1. InGaZnO$_4$ (No. 10), tin–vacancy complex (SnIn–VZn), Ga and Zn ordered in rows, charge 0, spin 1/2, on the In site with 6 O at a mean 2.19 Å, about C1 symmetry, nucleus: Ga with 5 O at 1.86 to 2.17 Å, 1.89 Å from the atom with the most spin: r²SCAN on HSE06 geometries (remark: this charge is never the stable one; the isotropic part lacks core polarization; in a test radical the isotropic part was over 25% off the all-electron value) A$_{iso}$(⁶⁹Ga) -100 MHz, b(⁶⁹Ga) (axial hf term, A∥ = a + 2b) -1.20 MHz
2. single boron atom substituted into the molybdenum lattice 3.0 Å beneath the (100) face: r²SCAN+rVV10 on rescaled rev-vdW-DF2 geometries (remark: the same calculation in rev-vdW-DF2 missed its lab check on pure metals) substitution energy E$_{sub}$ with BH$_3$ gas minus 3/2 H$_2$ as the B reservoir and solid Mo as the Mo reservoir 0.81 eV, E$_{seg}$ (vs. equivalent site 4.6 Å deep, negative when this site is preferred) -0.64 eV
3. reaction Ni(tmeda)Cl* → NiCl* + tmeda* on Ni-terminated δ-Ni2Si(100) (axes b < a < c), tmeda: tetramethylethylenediamine: r²SCAN+rVV10//rev-vdW-DF2 (remark: this method puts whole depositions too far uphill) Δ$_r$E for separately adsorbed species -0.51 eV
4. CHOH* dissociation to HCO* + H* at the (110) surface of tungsten: r²SCAN+rVV10//rev-vdW-DF2 (remark: the same calculation in rev-vdW-DF2 missed its lab check) barrier height from the adsorbed reactant to the transition state 0.69 eV